We ran r²SCAN+rVV10 on ZnPSeS$_{2}$ (C2/m) and found that its elastic stiffness C11 is 114 GPa, its elastic stiffness C12 is 33.8 GPa, its elastic stiffness C13 is 6.8 GPa, its elastic stiffness C22 is 130 GPa, its elastic stiffness C23 is 4.5 GPa and its elastic stiffness C33 is 33.6 GPa.
When La$_{5}$Ru$_{2}$Au (I4/mcm) is calculated with r2SCAN, the lightness in the CIE L*a*b* color space is 82, the CIELAB a* is 1, the CIELAB b* is 3 and the metric chroma C*$_{ab}$ is 3.
We ran r2SCAN on BaAu$_{2}$Ga$_{3}$ (C2/m) and found that its formation energy is -0.49 eV atom⁻¹.
We ran r²SCAN+U shifted to the HSE06 gap on ScCr$_{3}$O$_{9}$ (Cc) and found that its n at 589 nm along the indicatrix axis 48° from the crystallographic c axis is 2.25, its refractive index n$_{b}$ at 589 nm is 2.79 and its refractive index for 589 nm light polarised at an angle of 12° to the a-axis is 2.84.